First-principles data

compound & space group & case & theory & remark & result \\
\hline
hexagonal GaMgLa & P-62m & cell and coordinates from the r²SCAN meta-GGA & r2SCAN+SOC & - & average carrier speed at the Fermi level 3.12 ×10⁵ m/s \\
a-InGaZnO4 cooled at a rate of 270 × 10¹² K/s & - & Ga atom (with a share of the trapped electrons; neighbours O at 1.84, 1.84 and 1.86 Å; nearest metal In at 2.57 Å; 3.54 Å from the defect) at interstitial H (charge -1; as a hydroxyl; nearest metals Zn at 2.6 Å, Zn at 2.7 Å, Zn at 2.8 Å, In at 2.9 Å and In at 3.3 Å) & DFT (r2SCAN) & a learned potential made the glass; metals trap two of the electrons, and in HSE06 such forms are almost never as stable as charge +1; includes a lasting rearrangement of the glass & change in s-orbital occupation in the atomic sphere relative to the same atom in the defect-free structure 0.07 \\
clean Ru(0001) & - & reaction [C4H7O]* + Ru(chd)(CO)3 → [C4H7O]Ru(chd)(CO)2* + CO (Ru(chd)(CO)3 = tricarbonyl(1,3-cyclohexadiene)ruthenium) at a full inhibitor layer of butanal (bound by butanal → C4H7O* + ½ H2; 3.8 per nm²), less one molecule per cell,, 1.57 nm² supercell, gas pressure 10 Pa & transition-state theory on optB88-vdW//r2SCAN+rVV10 & not checked against measurements; from a constrained structure, not a true saddle; the top may be a constrained point on the way into the layer; with estimated vibrations & lg(k/s⁻¹) for the reaction starting from the adsorbed state, 250 °C 5.2 \\
[Cu(C6H4O2)2]²⁻ dissolved in water & - & square planar, doublet, ligand bound by 4 phenolic O; ligand, in any protonation state: catecholate & B3LYP-D4/C-PCM with no outer waters & - & bond length from Cu to the ligand's phenolic O 1.954 Å \\
a rearranged form of α-cristobalite SiO2(101) with NH2, after replacing 4.9 NH2 per nm² by Cl & - & 1.63 nm² cell & r2SCAN+rVV10 & the surface is metastable, as it has a lower form & modification-induced vacuum level shift, measured against the potential deep inside the slab 2.12 eV \\
pair of neutral Ni and Ba atoms in vacuum & - & lowest-energy spin-unrestricted solution found & scalar-relativistic r2SCAN & - & expectation value of the total spin-squared operator S² at r = 0.3 Å 0.00; expectation value of the total spin-squared operator S² at r = 0.35 Å 0.00; expectation value of the total spin-squared operator S² at r = 0.4 Å 0.00; expectation value of the total spin-squared operator S² at r = 0.45 Å 6.01; expectation value of the total spin-squared operator S² at r = 0.5 Å 6.00; expectation value of the total spin-squared operator S² at r = 0.6 Å 1.01 \\
gas-phase reaction GeH3(SH) → GeH2 + H2S & - & - & transition-state theory on ωB97M-V//PBE0-D3(BJ) & not checked against measurements & decadic logarithm of k∞ in s⁻¹ at a temperature of 200 °C -9.7; decadic logarithm of k∞ in s⁻¹ at a temperature of 300 °C -5.6; decadic logarithm of k∞ in s⁻¹ at a temperature of 400 °C -2.7 \\
free-standing (001) slab of polar orthorhombic (Pca21) HfO2 with 6 cation layers & - & polar c axis, +3% in-plane biaxial strain, unpassivated, face labels refer to the polarization before relaxation & r2SCAN+rVV10 & not checked against measurements; the film left that phase as it relaxed, and what it became depends on the search & slab excess energy over the equally strained bulk, divided by the combined area of both faces 1.755 J m-2; relative energy (unstrained monoclinic P21/c bulk taken as zero) 637.7 meV per cation; vacuum level difference between the polar faces (positive minus negative) 0.00 eV \\
arsenic-doped silicon (Fd-3m) with a substitutional dopant concentration of 9.2×10²⁰ cm⁻³ (1.85 at.%) & - & periodic charge-neutral doping, pristine r2SCAN lattice constants, SOC not included & TASK on r2SCAN geometries & not checked against measurements & ε_F − ε_c for rigid undoped-host bands at matched electron concentration 0.270 eV; rigid-band density of states at the Fermi level of the undoped host at the same electron concentration 6.2e+21 per eV per cm³ \\
bare Mo(110) & - & ordered monolayer of the carboxylic acid C12H24O2 (R-COOH → RCOO* + ½ H2, R = undecyl), 3.58 molecules per nm², 1 per cell & BEEF-vdW on rev-vdW-DF2 geometries & this kind of calculation missed its lab check; such changes were mostly too negative; a carboxylate has bent over, and binds through its carbon too & Φ_coated − Φ_uncoated -0.72 eV \\
a 5-atom Au cluster on bare GaN(10-10) & - & lowest heaped or upright form & r2SCAN+rVV10 & - & smallest Au-Au separation within the cluster 2.56 Å; minimum distance to surface N atoms 2.07 Å; cluster charge by Bader (QTAIM) partitioning -0.32 e; Σm_Hirshfeld over the cluster atoms (spin only) 0.5 μ_B; adhesion energy of the cluster to the support, without cluster relaxation energy (positive = attractive) 7.28 eV \\
HfZrO4 & P21 & B on O's site, an ordered alloy, on the 2a site with 2 Zr + 1 Hf + 1 O neighbours at a mean 2.21 Å & DFT (r2SCAN) & - & number of unpaired spins in charge state +3 0.0; number of unpaired spins in charge state +2 1; number of unpaired spins in charge state +1 0.0; number of unpaired spins in charge state 0 1; number of unpaired spins in charge state -1 0.0; number of unpaired spins in charge state -3 0.0 \\
the gas-phase reaction Al(EtCp)Cl2 → Al(cyclo[C(CH2)CHCHCHCH])Cl2 + CH3 & - & - & rev-vdW-DF2//PBE0-D3(BJ) & not checked against measurements & Δ_rH(298 K) 308.1 kJ mol⁻¹ \\
dissociative ionization of gaseous IrO3 into IrO2 + O⁺ + 2 e⁻ by electron impact & - & - & B2GP-PLYP-D3(BJ)//ωB97X-D3(BJ) & not checked against measurements; the double hybrid and the other functionals disagree; spin-contaminated & thermodynamic threshold energy at 0 K 17.26 eV \\
bare W(110) & - & surface W atom (bonded to 10 W, and to S of the adsorbate; 0.1 Å above the adsorbate-free surface's top heavy atom; one of 2 alike) beside the adsorbed product of the step EtSH → SEt* + H* (EtSH dissociates at a bond to H), coverage 0.88 per nm² & r2SCAN+rVV10 & the product may have lower forms & shortest W–W bond 2.69 Å; longest W-W bond distance 3.18 Å; interatomic distance of the W-S bond (substrate to adsorbate) 2.43 Å \\
the gas-phase reaction Te(OtBu)2 → Te(OtBu) + OtBu & - & - & CCSD(T)//PBE0-D3(BJ) & not checked against measurements & reaction enthalpy for bond cleavage at 298 K 250.6 kJ mol⁻¹ \\
the aqueous equilibrium [Ru(H2O)6]³⁺ + C6H15NO3 ⇌ [Ru(C6H15NO3)(H2O)3]³⁺ + 3 H2O & - & ligand, in any protonation state: triethanolamine & PBE0-D3(BJ)/SMD//B3LYP-D4 with no outer waters & the same calculation in ωB97M-V/SMD missed its lab check; the method's mean absolute error on like measurements is 8.8 log units & log₁₀ K_bind (25 °C) 20.7 \\
β-silicon nitride & P6_3/m & interstitial Pt (Pt(i)), total magnetic moment 1 μB for q = -1 and 0 μB for q = -2 & hybrid DFT (HSE06) & one charge is never the lowest (negative U); such barriers missed their lab check, and real ones can be far lower & electron capture barrier E_b (classical, CCD, initial charge state q = -1) 0.18 eV; Marcus barrier for conduction-band electron capture by the -1 charge state 0.20 eV \\
an adlayer of CN on Si-terminated NbSi2(10-12) & - & 1.53 nm² cell & RPBE//rev-vdW-DF2 & not checked against measurements & adlayer formation energy per adsorbate at 0.7 nm⁻², from CH4(g), NH3(g) and H2(g) 2.49 eV; adlayer formation energy per adsorbate at 2.6 nm⁻², from CH4(g), NH3(g) and H2(g) 2.55 eV; adlayer formation energy per adsorbate at 3.9 nm⁻², from CH4(g), NH3(g) and H2(g) 2.59 eV; adlayer formation energy per adsorbate at 5.2 nm⁻², from CH4(g), NH3(g) and H2(g) 2.70 eV; adlayer formation energy per adsorbate at 6.5 nm⁻², from CH4(g), NH3(g) and H2(g) 2.86 eV \\
non-crystalline In–Ga–Zn oxide with [In]:[Ga]:[Zn] = 1:1:4 & - & In atom (bonded to 6 O; 3.29 Å from the defect) at interstitial H (charge -1; as H on metal; nearest metals In at 1.8 Å, Ga at 2.4 Å, Zn at 2.6 Å, Zn at 2.7 Å and Ga at 3.3 Å) & LAK on r2SCAN geometries & such values missed their lab check, which had only other elements; a learned potential made the glass; usually not the lowest form at this charge & QCC C_Q for In-115 200 MHz \\
bare TiN(100) & - & dichlorobis(cyclopentadienyl)hafnium adsorbed, 1.16 nm² cell & r2SCAN+rVV10 & - & shortest Cl–Ti distance between the molecule and the surface (Cl in the molecule, Ti in the surface) 2.62 Å; adsorption-induced elongation of the molecule's longest-stretched Hf-Cl bond 5 %; net Bader charge of the adsorbed molecule -0.55 e \\
zinc-blende boron phosphide & F-43m & substitutional W impurity at the B site (W(B)), [defect] = 1×10²⁰ cm⁻³, q = -1, ignoring scattering from mobile carriers & PBEsol (partly with r2SCAN force constants) + T-matrix and Boltzmann transport & the same calculation in r2SCAN missed its lab check on dopants that give free carriers; from a small supercell, whose images affect the defect strongly & phonon thermal conductivity at room temperature with the defect's mass mismatch but unchanged force constants 123 W/(m K); lattice thermal conductivity at room temperature with defect scattering from force-constant changes only 213 W/(m K) \\
Ti-substituted InGaZnO4 (R3m, 25% of the In sublattice, 3.1×10²¹ cm⁻³) & - & crystal with separate Ga and Zn layers, neutral dopants in a periodic supercell, undoped r2SCAN lattice parameters, without SOC & TASK on r2SCAN geometries & not checked against measurements; dopant states pin the Fermi level, so the carrier count is an estimate & mean energy of the third-lowest majority-spin Ti d level in the conduction band (above the valence band edge) 6.05 eV; bottom of the third-lowest majority-spin Ti d level in the conduction band (above the valence band edge) 5.22 eV; top of the third-lowest majority-spin Ti d level in the conduction band (above the valence band edge) 6.74 eV; filling of the third-lowest majority-spin Ti d level in the conduction band 0.0 %; share on Ti of the third-lowest majority-spin Ti d level in the conduction band 60 % \\
ZnF2(110) & - & reaction ZnH* + F* + SiH4(g) → ZnH2* + SiH3F(g) at a top Zn atom (originally bonded to 5 F), 1.65 nm² surface cell & RPBE//r2SCAN+rVV10 & not checked against measurements; a state may be metastable & energy change on ligand uptake -0.04 eV \\